DFT results

Q: What does HSE06 hybrid DFT give for AsBeLi (P4/nmm)?
A: The calculated Eg^dir is 1.92 eV.

Q: What does r2SCAN meta-GGA give for Pb4SnS5 (R-3m)?
A: The net spin moment is 0.0 μB per atom.

Task: estimate the HSE06 with independent particles, at long wavelengths result for F5K2Pd (P4/mmm).
Answer: static-limit birefringence Δn(0) at the HSE06 independent-particle level 0.357 and static refractive index (HSE06, independent-particle approximation) 1.65

Q: What does r2SCAN+rVV10 give for Ga4Bi3As (P-43m)?
A: The net spin moment is 0.0 μB per atom.

Task: estimate the r2SCANh result for BaNb2O6 (Pbam).
Answer: static dielectric constant κ 97
In the lab, BaNb2O6 (hexagonal) shows a static permittivity of 42 (ceramic, microwave frequency).

Task: estimate the r2SCAN meta-GGA result for Al12Mg16Th (I-43m).
Answer: formation energy per atom -0.1 eV atom⁻¹

Q: What does r2SCAN meta-GGA give for the C4InTi3 (221) surface (Pm-3m)?
A: The surface energy is 1.0 J m-2.

Q: What does r2SCANh give for orthorhombic O3SiZn pyroxene?
A: The static dielectric constant κ is 8.

Q: What does AMSET without the carriers' screening of phonons (r2SCAN's bands fitted to HSE06's, with spin-orbit coupling) give for CuAu-type CuGaS2?
A: The fraction of electron scattering due to polar phonons in the pure crystal at 600 K is 94 %, the AMSET peak σS² along the most favourable axis divided by σS² along the least favourable axis at equal n-type doping and 600 K is 1.2, the n-type PF_max at 600 K (AMSET, best axis) is 6.4 μW/(cm K²), the σ (AMSET, ne = 10¹⁹ cm⁻³, T = 600 K) is 150 S/cm and the electron mobility at n = 10¹⁹ cm⁻³ and 600 K (AMSET) is 94 cm2/V·s.

Q: What does r2SCAN meta-GGA give for Ba2CuO4Sc (P4/mmm)?
A: The theoretical density is 5.47 g/cc, the energy above the lowest-energy combination of other phases is -40 meV per atom and the atomisation energy per atom is 5.70 eV atom⁻¹.

Q: What does r2SCAN+rVV10 give for CsF5MgPd (Imma)?
A: The net spin moment is 0.0 μB per atom.

Task: estimate the r2SCAN meta-GGA result for the GaMn3N (100) surface (Pm-3m).
Answer: surface energy 1.1 J m-2

Q: What does an independent-particle absorption spectrum (r2SCAN, shifted to HSE06's gap) give for CdCu2GeSe3Te (Cm)?
A: The calculated offset of the absorption edge above Eg is 0.04 eV, the 589 nm birefringence is 0.902 and the RI at 589 nm is 3.63.

Q: What does r2SCAN meta-GGA give for BHf4N3 (Pm-3m)?
A: The electrical resistivity due to phonon scattering at 300 K in the direction of highest conductivity, calculated with r²SCAN is 20.97 μΩ-cm, the ρ_max/ρ_min over crystal directions in r2SCAN is 1.00, the r2SCAN electron-phonon resistivity at 77 K in the Ziman approximation is 2.67 μΩ-cm, the phonon-limited (1/ρ)(dρ/dT) at T = 300 K from r2SCAN is 0.425 % per K, the electron transport lifetime τtr at 300 K (Drude model, r2SCAN) is 7.1 fs and the plasma energy ħω_p (r2SCAN) is 5.75 eV.

Task: estimate the Boltzmann transport at a constant relaxation time (r2SCAN's bands fitted to HSE06's, with spin-orbit coupling) result for Cu2ZnSiS4 (Pmn21) (temperature: 300, bands: hse06, doping: 19).
Answer: Seebeck coefficient at 300 K and a hole concentration of 10¹⁹ cm⁻³ in the constant relaxation time approximation 314 uV/K, hole inertial (conductivity) effective mass at 300 K for p = 10¹⁹ cm⁻³ 0.97 m₀, Nv*K* (p-type, 10¹⁹ cm⁻³, 300 K) 1.3, maximum p-type power factor at 300 K (τ = 10 fs) 5.3 μW/(cm K²), (S²σ)_max for hole doping along the highest-PF axis (CRTA, τ = 10 fs, T = 300 K) 9.5 μW/(cm K²) and ratio of the maximum p-type power factor along the best axis to the worst-axis power factor at the same carrier concentration and 300 K 4.2

Task: estimate the r2SCAN meta-GGA result for the GeSiTi (010) surface (Cmcm).
Answer: work function φ 4.2 eV

Task: estimate the r2SCAN+rVV10 result for CuMn2Pd6 (P42/mnm).
Answer: elastic shear modulus 59 GPa and Young's modulus E 159 GPa

Task: estimate the HSE06 hybrid DFT result for F6SiSr (R-3m).
Answer: calculated Eg 10.2 eV

Q: What does G0W0 with the Bethe-Salpeter equation (from r2SCAN) give for GeP2Rb2 (Ibam) (remark: estimated for the indirect exciton, with the direct one at 2.09 eV)?
A: The calculated optical energy gap from BSE on top of G0W0 is 1.77 eV.

Task: estimate the r2SCAN meta-GGA result for rosenhahnite (Ca3H2O10Si3).
Answer: κL along the highest-κ direction at 300 K (r2SCAN, BTE) 4.07 W/m·K

Q: What does r2SCAN meta-GGA give for BaY2O4 (Pnma)?
A: The theoretical density is 5.77 g/cc, the energy above the lowest-energy combination of other phases is -29 meV per atom and the atomisation energy per atom is 6.67 eV atom⁻¹.

Q: What does Boltzmann equation in r2SCAN+rVV10 give for Si2SnTe6 (C2/c)?
A: The ratio of coherence conductivity κc to total lattice thermal conductivity κL at 300 K (BTE with the r2SCAN functional) is 11.84 %, the ratio of maximum to minimum directional lattice thermal conductivity at 300 K from the Boltzmann transport equation with the r2SCAN functional is 1.33, the smallest principal value of the lattice thermal conductivity tensor at 300 K from the Boltzmann transport equation with r²SCAN is 0.65 W/m·K, the mean relative spectral width of the phonon modes at 300 K from Boltzmann transport theory at the r²SCAN level is 2.04 % and the orientation-averaged phonon thermal conductivity at 300 K from r²SCAN Boltzmann transport calculations is 0.77 W/m·K.

Q: What does DFT (PBEsol) give for LaNiSi2 (Cmcm)?
A: The volume is 18 Å³ per atom.

Task: estimate the r2SCAN meta-GGA result for the (113) surface of Ti2Si3 (Fmmm).
Answer: work function φ 4.4 eV